Calculated properties

- amorphous organosilica (SiCOH) with a quarter of its siloxane linkages replaced by Si-CH2-Si (represented by Si32C16O48H32), reaction Si-O + H2O → Si-OH + H-O of one molecule with one Si-O bond, one typical bond, r = 1.64 Å, θ(Si–O–Si) = 131°, nearest neighbors of attacked Si: 2 O and 2 C, of leaving O: 2 Si: transition-state theory on r2SCAN+rVV10 (remark: not checked against measurements; the glass is a bond-switching model; may be several orders of magnitude too high; the highest of 2 saddles; rough, as the saddle's unstable mode wasn't resolved; no tunnelling or back reaction) log10 of the rate constant in s⁻¹ (once the molecule is beside the bond, 25 °C) -20.5, log10 of the rate per bond in s⁻¹ (in equilibrium with the gas at 1 bar, 25 °C) -20.5
- NEt3 adsorbed on Si(100)-(2×1), with one OH and one H on each dimer, and every OH on the same side of the row, coverage 0.85 per nm², intact: ωB97M-V//r2SCAN+rVV10 (remark: not checked against measurements) adsorption energy (negative if bound) -0.84 eV